Calculated properties

| Formula | Symmetry | Functional | Cell volume per atom [Å³ per atom] |
|---|---|---|---|
| PbZn15O16 | Cm, no. 8 | B3LYP | 12.7 |
| Pd3Te4 | R-3m | vdW-DF-cx | 22.9 |